DFT results

r2SCAN meta-GGA predicts that a neutral Rh antisite on the Ag site in monoclinic Ba₈RhPtAg₂ (P2/m, No. 10) (calculated in a cell of 24 atoms) has an avg. 1NN radial relaxation around the defect (+ outward, − inward) of -0.225 angstrom and a largest displacement of a host atom of 0.265 angstrom.

r2SCAN meta-GGA predicts that a neutral Mo vacancy (site 3 of 3) in Nb6Mo5Al (C2/m) (24-atom cell) has an avg. 1NN radial relaxation around the defect (+ outward, − inward) of -0.018 angstrom and a largest displacement of a host atom of 0.079 angstrom.

r2SCAN meta-GGA gives a neutral La-site vacancy (6-fold site) in hexagonal LaPdNi₃B (P6/mmm, No. 191) (calculated in a cell of 36 atoms) an avg. 1NN radial relaxation around the defect (+ outward, − inward) of -0.078 angstrom and a largest displacement of a host atom of 1.413 angstrom.

HSE06 hybrid DFT predicts that a neutral Al antisite on the P site in orthorhombic Ga₂AlN₂P (Imm2, No. 44) (calculated in a cell of 30 atoms) has an avg. 1NN radial relaxation around the defect (+ outward, − inward) of 0.055 angstrom and a largest displacement of a host atom of 0.438 angstrom.

r2SCAN meta-GGA predicts that a neutral As-site vacancy (site 1 of 2) in orthorhombic Ga₂Al₂PAs₃ (Amm2, No. 38) (calculated in a cell of 32 atoms) has an avg. 1NN radial relaxation around the defect (+ outward, − inward) of -0.202 angstrom and a largest displacement of a host atom of 0.599 angstrom.

r2SCAN meta-GGA predicts that a neutral Sr-site vacancy (16-fold site) in monoclinic Sr₃Pd₈Au (C2/m, No. 12) (calculated in a cell of 36 atoms) has an avg. 1NN radial relaxation around the defect (+ outward, − inward) of -0.049 angstrom and a largest displacement of a host atom of 0.332 angstrom.

r2SCAN meta-GGA gives a neutral Pt antisite on the Al site in tetragonal RuPtNi₂Al₄ (P4/mmm, No. 123) (calculated in a cell of 32 atoms) an avg. 1NN radial relaxation around the defect (+ outward, − inward) of 0.033 angstrom and a largest displacement of a host atom of 0.186 angstrom.

r2SCAN+D3(BJ) gives a neutral S-site vacancy (site 6 of 8) in triclinic TaW₂MoS₈ (P1, No. 1) (calculated in a cell of 24 atoms) an avg. 1NN radial relaxation around the defect (+ outward, − inward) of -0.096 angstrom and a largest displacement of a host atom of 0.116 angstrom.